Calculated properties

- Mo (Im-3m, #229), argon in an interstitial position (Ar_{i}), in equilibrium with argon at 1 bar, assuming no compound precipitates: PBEsol on rescaled r2SCAN geometries (remark: not checked against measurements) log₁₀ ceq (dissolved Ar atoms per host atom, T = 100 °C) -172.0, log₁₀ ceq (dissolved Ar atoms per host atom, T = 400 °C) -98.3, log₁₀ ceq (dissolved Ar atoms per host atom, T = 800 °C) -64.1